First-principles data

## bare In0.5Ga0.5As(110), surface Ga atom (bonded to 3 As, and to Cl of the adsorbate; 0.4 Å below the adsorbate-free surface's top heavy atom) beside reacted SiH2Cl2 (split into ClH2Si (on As) and Cl (on Ga)), coverage 0.69 per nm²
PBEsol ΔSCF on r²SCAN+rVV10 geometries results
remark: its lab check passed, but had no case like this; the alloy is an ordered stand-in; other products may be lower
Ga 2p3/2 chemical shift referenced to the substrate's own Ga 2p3/2 line: 0.11 eV

## bare GaN(10-10) surface, surface Ga atom (bonded to 3 N, and to O of the adsorbate; level with the adsorbate-free surface's top heavy atom) beside intact adsorbed acetylacetone (enol), 1.01 nm⁻² coverage
PBEsol ΔSCF on r²SCAN+rVV10 geometries results
remark: its lab check passed, but had no case like this; at best metastable, as a reacted form is lower
Ga 2p3/2 chemical shift referenced to the substrate's own Ga 2p3/2 line: 0.27 eV